Task: estimate the DFT-HSE06 result for Pb3Cl3IBr2 (R3) (remark: doubtful: it includes the strain energy of another functional's geometry).
Answer: energy relative to the composition-weighted average of PbClI and PbClBr in their P3m1 forms 1.069 meV per atom

Q: What does DFT-HSE06 give for Pb3Cl3I2Br (R3) (remark: doubtful: it includes the strain energy of another functional's geometry)?
A: The energy relative to the composition-weighted average of PbClI and PbClBr in their P3m1 forms is 0.693 meV per atom.